Calculated properties

[transition-state theory on RPBE with PBEsol's prefactor] a single Mn adatom at an A step (with a square microfacet) of Pd(111) (remark: the same calculation in r2SCAN+rVV10 missed its lab check on barriers; the slab's magnetism may be an artefact): single-path rate of terrace migration by hopping at 25 °C = 5.2e+10 s⁻¹, single-path rate of terrace migration by hopping at 100 °C = 1.1e+11 s⁻¹